Computed values

orthorhombic Ta₂MgO₅ (space group #36) was studied in r2SCAN, where its ΔEf equals -2.97 eV/atom.

hexagonal Fe₃ReY₂ (space group #194) was studied in r2SCAN, where its ΔEf equals 0.03 eV/atom.

Within r2SCAN+rVV10, marcasite-type CrSb₂ is found to have a ΔEf of -0.09 eV/atom.

Mg11Mn7Fe2GaRhSnGe7O40 (space group R3m) was studied in r2SCAN+U, where its ΔEf equals -2.30 eV/atom.